W in No. 229, (123)[11-1] shear loading, all other σij = 0; r2SCAN meta-GGA; smallest tungsten–tungsten separation at maximum stress between atoms that were neighbours at zero strain: 2.68 Å; d_max(W–W) at peak stress over the neighbour pairs of the undeformed lattice: 3.45 Å